DFT results

compound & symmetry & method & calculated band gap [eV] \\
\hline
Li3BiS4 & I-42m & r²SCAN+SOC & 1.35 \\
tetragonal Ca3SnTe4 & I-42m, No. 121 & mBEEF & 1.56 \\